DFT results

r2SCAN+rVV10 gives a Mo atom (in F5Mo; bonded to 5 F, and to C of the surface) of reacted MoF6 (split into CH3F5Mo (with CH3 from the slab, with no bond to the surface) and F (on Si)) on amorphous SiO2 with 2.1 OSiMe3 and 2.1 OH per nm² (coverage 0.69 per nm²) (remark: one small patch, and a learned potential made the glass; the surface is metastable, as it has a lower form; other products may be lower) a shortest bond length Mo-F of 1.84 Å, a longest bond length Mo-F of 1.87 Å, a bond length Mo-C (to the surface) of 2.13 Å and a height above the adsorbate-free surface's top heavy atom of -0.2 Å.